monoclinic HfO₂, Cu substitutional on Hf (CuHf), net spin 2 μB at charge +1 and 1 μB at charge 0
functional: DD-r2SCAN
remark: the same atoms are lower as another defect; the spin is unsure; such values missed their lab check
effective phonon energy ħΩ in charge state +1, along the +1/0 configuration coordinate: 24 meV
relaxation energy in charge state 0, from the equilibrium geometry of charge state +1: 1.11 eV
Huang–Rhys factor on the q = 0 potential energy surface, starting from the q = +1 structure: 33
effective phonon energy ħΩ in charge state 0, along the +1/0 configuration coordinate: 28 meV
luminescence band width at 0 K for capture of an electron by the defect with charge +1: 0.48 eV